compound, symmetry, functional, result
BaCuAsS4, I-4, r2SCAN+rVV10, formation energy per atom -0.8 eV atom⁻¹
Tl2Pu2HfSe6, C2/m, r2SCAN+rVV10, magnetic moment at the Pu site 4.81 μB
CaLaAg2, P4/mmm, r²SCAN, Vzz(Ca) 0.04 ×10²¹ V/m²; (Vxx − Vyy)/Vzz at the Ca site 0.00; absolute value of eQV_zz/h at the calcium nucleus 0.041 MHz; max. NQR freq. (Ca) 0.009 MHz; Vzz(La) -5.26 ×10²¹ V/m²; (Vxx − Vyy)/Vzz at the La site 0.00
orthorhombic La2NiSn3, No. 25, r²SCAN, interband ε2 at 3 eV 12; interband ε2 at 5 eV 8.6
Fe3Pt, I4/mmm, r²SCAN, DOS(EF) (with SOC) 0.68 per eV per atom; cohesive energy Ec including the spin-orbit interaction 4.89 eV atom⁻¹
orthorhombic Cs2Co2PtSe4, No. 69, r2SCAN+rVV10, electron effective mass along [100] 0.87 m0; electron effective mass me* along the b direction 2.1 m0; effective electron mass in the c direction 4.0 m0
ScNiGa, Pnma, r²SCAN, per-atom electron population of the occupied Ga(4p) states 2.7; occupied Ga 4p band center relative to the Fermi level -2.72 eV
triclinic Ni3Pt7, No. 2, r²SCAN, theoretical band-gap energy 0.0 eV
hexagonal La6ZnSb2, No. 189, r2SCAN+rVV10, theoretical band-gap energy 0.0 eV
Ag7Al3, Pmm2, r²SCAN, real part ε1 of the complex permittivity for 633 nm light -25; imaginary part of the relative permittivity at 633 nm 21
orthorhombic Tl2ScCl5, No. 63, r2SCAN+rVV10, per-atom electron population of the occupied Tl(6s) states 1.9; occupied Tl 6s band centre relative to the VBM -3.27 eV; per-atom electron population of the occupied Tl(6p) states 0.7; per-atom electron population of the occupied Sc(3d) states 1.5; per-atom electron population of the occupied Cl(3p) states 5.5; occupied Cl 3p band centre relative to the VBM -2.13 eV
PdAgZn3, P21/m, r²SCAN, 400–700 nm absorption cross section per volume of a sphere in water in the small-particle limit 27 μm²/μm³; 700–1350 nm absorption cross section per volume of a sphere in water in the small-particle limit 2.4 μm²/μm³
Ti4VSiSb2, I4/mcm, r²SCAN, absolute value of eQV_zz/h at the antimony nucleus 148 MHz; max. NQR freq. (Sb) 42.4 MHz
monoclinic VMo2Cr6, No. 12, r²SCAN, Vzz(V) 1.29 ×10²¹ V/m²; (Vxx − Vyy)/Vzz at the V site 0.31; absolute value of eQV_zz/h at the vanadium nucleus 1.62 MHz; max. NQR freq. (V) 0.343 MHz; Vzz(Mo) -1.49 ×10²¹ V/m²; (Vxx − Vyy)/Vzz at the Mo site 0.43
orthorhombic Sr4Pd3In, No. 25, r²SCAN, shear modulus G 15.1 GPa; E 40.0 GPa; transverse contraction ratio 0.32; crystal density 5.50 g cm⁻³; bulk modulus B 36.7 GPa; elastic anisotropy index Aᵁ 0.24
tetragonal KMnBi, No. 129, r2SCAN+rVV10, m* of holes parallel to the (001) plane 0.45 m0